DFT results

We ran ωB97M-V/SMD//B3LYP-D4 on the first transition state in the aqueous oxidation of the Ge-Ge bond of Ge(OGeH3)3-GeH3 (a cluster model of germanium under its native oxide) by peracetic acid (3 further explicit waters, etchant at 1 mol/L, multistep oxidation; at this point: Ge-O forms and 2 H transfers) (remark: a structure keeps a stray imaginary mode; the vibrations don't confirm a saddle) and found that its Ge-Ge Wiberg bond order (bond to the leaving group) is 0.90, its intrinsic atomic orbital charge on the central Ge is 1.29 e, its intrinsic atomic orbital charge on the leaving Ge is 0.32 e and its Ge-O Wiberg bond order (forming bond) is 0.13.